Computed values

At the GLLB-SC level, an ultrathin sheet of HfZrO4 in C2/m, no. 12 (1-layer) (remark: doubtful) shows a hole effective mass (harmonic mean over directions) of 2.159 m0.
According to DFT-PBE, the (001) surface of ZrS2 in P21/c (9.3 Å film) has a theoretical energy gap of 1.08 eV. When bulk ZrS2 (P-3m1) is measured, the band gap is 1.82 eV.
At the DFT (LDA) level, the (010) surface of SnGeSi4 in Imm2 (8.1 Å film, hydrogen-capped) shows an EA of 3.82 eV.
According to r2SCAN+D3(BJ), ScHO2 in Cmc2_1, no. 36 (remark: doubtful) has a hole effective mass (harmonic mean over directions) of 1.089 m0.